At the DD-PBE0 on HSE06 geometries level, the Cr_Al defect in α-Al₂O₃ in No. 167 (charge +1, spin 1, about C1 symmetry, nucleus: Al with 6 O at 1.83 to 2.01 Å, 2.83 Å from the atom with the most spin, mean of 2 alike) (remark: the sign means little, as η is near 1) shows a quadrupole coupling constant CQ(²⁷Al) of -2.27 MHz. According to PBEsol on HSE06 geometries, the (Ca_Al–B_Al) defect complex in w-AlN (charge +1, spin 1, about C1 symmetry, nucleus: Al with 4 N at 1.84 to 1.92 Å, 1.88 Å from the atom with the most spin) has a quadrupole coupling constant CQ(²⁷Al) of -7.48 MHz and a Voronoi atomic spin population ρ of 0.004 electrons.